{"compound": "a single Mo adatom at a close-packed step, with Sn in every second site of its edge, of Mo(110)", "method": "r2SCAN+rVV10", "remark": "the adatom is metastable, as it's lower once it enters or rearranges the surface; the slab's magnetism may be an artefact; the added element's arrangement is assumed", "shortest distance to an Mo atom at the bottom of the step [Å]": 2.36, "Bader atomic charge at the step foot [e]": -0.06, "absolute Hirshfeld spin moment at the foot of the step [Bohr magnetons]": 0.01}